Calculated properties

* Au4 In3 Sn3 (P3m1): r²SCAN minimum Au–In interatomic distance 2.78 Å, minimum Au–Sn interatomic distance 2.79 Å
* Ba1 In2 La2 S7 (Pbam): r²SCAN incompressibility 57 GPa
* CaRhCu4 (F-43m): r²SCAN CIELAB lightness 82, CIELAB red-green coordinate a* 3, b* -6, chroma (C*ab) 7
* Ni1 Pd1 Si2 (Pmc21): r²SCAN average Bader volume of Ni 12.2 Å^3, average Bader volume of Pd 16.6 Å^3, average Bader volume of Si 12.2 Å^3